[optB88-vdW//rev-vdW-DF2] POF3 adsorbate on Rh(211) (remark: the same calculation in rev-vdW-DF2 missed its lab check on binding energies; some starts fell apart, so it may be short-lived): harmonic free energy of adsorption at 10 Pa (200 °C) = 0.35 eV, harmonic free energy of adsorption at 10 Pa (300 °C) = 0.61 eV, harmonic free energy of adsorption at 10 Pa (400 °C) = 0.86 eV
[RPBE on r2SCAN+rVV10 geometries] one Co atom on defect-free freestanding single-layer 1H-WSe2 (remark: not checked against measurements): barrier to pass through the sheet from where it lands = 0.94 eV
[LAK with a full core hole on r2SCAN geometries] amorphous phase of In-Ga-Zn-O with 5:1:3 cation stoichiometry, O atom (neighbours In at 1.99 Å (which has 5 O), In at 2.04 Å (6 O), In at 2.11 Å (6 O)), defect-free, quenched sample 4, 1 eV broadening, energy scale calibrated to ZnO's measured peak (remark: not checked against measurements; a learned potential made the glass): peak cross-section of the O K-edge absorption (1st of 4 peaks) = 0.72 Mb, peak cross-section of the O K-edge absorption (2nd of 4 peaks) = 0.86 Mb, peak cross-section of the O K-edge absorption (3rd of 4 peaks) = 0.38 Mb, peak cross-section of the O K-edge absorption (4th of 4 peaks) = 0.40 Mb
[r2SCAN+rVV10] Si0.5Ge0.5(100)-2×1 with one H per dimer atom, post-replacement of 6.5 H/nm² with Br, 1.23 nm² cell (remark: one random arrangement of the alloy): mean Bader charge before the modification (surface Si bonded to 1 Br of the added atoms) = 0.86 e, mean Bader charge after the modification (surface Si bonded to 1 Br of the added atoms) = 0.84 e, mean length of the intact back bonds to Ge, Si before the modification (surface Si bonded to 1 Br of the added atoms) = 2.398 Å, mean length of the intact back bonds to Ge, Si after the modification (surface Si bonded to 1 Br of the added atoms) = 2.399 Å